Computed values

DFT-PBEsol gives InScY$_2$N$_4$ (R3m) a Voigt–Reuss–Hill shear modulus of 109.2 GPa, a Young's modulus E in the Hill approximation of 273.0 GPa, a second-order elastic constant C$_{11}$ of 345.9 GPa, a second-order elastic constant C$_{12}$ of 108.5 GPa and a second-order elastic constant C$_{13}$ of 96.70 GPa.

DFT-PBEsol gives a neutral Si vacancy (10-fold site) in TiNiSi4 (R-3m) (24-atom cell) an average outward movement of the atoms coordinating the defect site of -0.047 Å and a displacement d$_{max}$ of the most displaced host atom of 0.205 Å.

SevenNet-0+D3(BJ) (machine-learned potential) gives TiHfSr$_2$O$_6$ (I4/m) a volume of 12.8 Å^3/atom.

DFT-r2SCAN predicts that In on the Si site in Li$_2$Si (R$\bar{3}$m) (1 of 8 replaced) has a density of states N(E) averaged over approximately E$_F$ ± 0.4 eV of 0.177 states/eV per atom.

MACE-MPA-0 (machine-learned potential) predicts that Ti substituting for Ta in LuTaO4 (P2/c) (1 in 4) has a ΔE$_{sub}$ of 1.42 eV.

DFT-PBEsol gives Pb$_2$RbI$_5$ (I4/mcm) a calculated largest energy gap near the Fermi level of 1.883 eV and a calculated highest occupied to lowest unoccupied eigenvalue gap of 1.883 eV.

PBE+D3(BJ) predicts that ZrTaSe$_4$ (C2/c) has an E$_f$ of -1.05 eV atom⁻¹.

DFT-PBE gives the neutral silicon vacancy (next to 1 Mo, 1 Nb, 9 Si and 3 Ta) in monoclinic TaNbMoSi₆ (P2) (cell size N_atoms = 36) an average outward movement of the atoms coordinating the defect site of -0.038 Å and a displacement d$_{max}$ of the most displaced host atom of 0.161 Å.